Computed values

formula, space group, case, theory, maximum local spin moment [μ_B]
nickel silver manganese oxide (NiAg2Mn2O6), "R3, rhombohedral", -, r²SCAN+rVV10, 2.838
Na2VS2F, "C2/m, monoclinic", "[010], [100] shear strain component = +1.12%", DFT-r2SCAN, 1.664